Computed values

Task: estimate the r2SCAN result for Cu₂LaO₂ScSe₂ [P4mm, #99].
Answer: static dielectric constant 38

Q: What does r2SCAN give for Sr6HfO8 [Fm-3m]?
A: The static dielectric constant is 13.

Q: What does r²SCAN and r²SCAN+rVV10 give for BiPSnSr₂ [P2₁/m, #11]?
A: The static dielectric constant is 16.

Q: What does r2SCAN give for Ba₂Cu₅S₆Y [C2/m, #12]?
A: The static dielectric constant is 15.

Task: estimate the r2SCAN result for ClF₃Sn₂ [P2₁3, #198].
Answer: static dielectric constant 32

Task: estimate the r2SCAN result for ordered MgSe₀.₅S₀.₅ [I4̄2d, #122].
Answer: static dielectric constant 6

Q: What does r2SCAN give for Ho2ZnS4 [Pnma]?
A: The static dielectric constant is 13.

Q: What does r²SCAN+U give for AsCoO₄ [I4₁md, #109]?
A: The static dielectric constant is 14.

Q: What does r²SCAN+rVV10 and HSE06 give for EuAl2Cl8 [P2/c]?
A: The static dielectric constant is 5.

Q: What does r²SCAN and r²SCAN+rVV10 give for RhSbSe₄ [C2/m, #12]?
A: The static dielectric constant is 18.

Q: What does r2SCAN give for merwinite (Ca₃MgO₈Si₂)?
A: The static dielectric constant is 16.

Q: What does r²SCAN+U and HSE06 give for FeNiO₅P [Pnma, #62]?
A: The static dielectric constant is 10.

Q: What does r2SCAN give for BeCd₄S₅ [I4̄, #82]?
A: The static dielectric constant is 9.

Task: estimate the r²SCAN+U and HSE06 result for CoP2O6 [C2/c].
Answer: static dielectric constant 6

Task: estimate the r²SCAN+U and HSE06 result for Co₂O₇V₂ [C2/m, #12].
Answer: static dielectric constant 57

Q: What does r2SCAN give for BaO₆Se₂Sr [R3̄, #148]?
A: The static dielectric constant is 10.

Q: What does r2SCAN give for gahnite (Al₂O₄Zn)?
A: The static dielectric constant is 9.
In the lab, it shows a static permittivity of 8.71 (spinel, ceramic, microwave frequency, spark plasma sintered).

Task: estimate the r²SCAN and HSE06 result for GdO2 [C2/m].
Answer: static dielectric constant 13

Task: estimate the r²SCAN and r²SCAN+rVV10 result for KYGeS4 [P21].
Answer: static dielectric constant 9

Q: What does r²SCAN and HSE06 give for AgBaF₆Zn [C2, #5]?
A: The static dielectric constant is 9.

Q: What does r2SCAN give for As₂O₆Sr [P6₃/mcm, #193]?
A: The static dielectric constant is 9.

Task: estimate the r2SCAN result for γ-O₂Te.
Answer: static dielectric constant 15
In experiments on O2Te (P41212), the static permittivity is 23.4 (single crystal, 298 K).

Q: What does r²SCAN and r²SCAN+rVV10 give for AgBBaSe₃ [C2/m, #12] (remark: has imaginary modes)?
A: The static dielectric constant is 14.

Q: What does r2SCAN give for Mg₆O₈Pd [Fm3̄m, #225]?
A: The static dielectric constant is 9.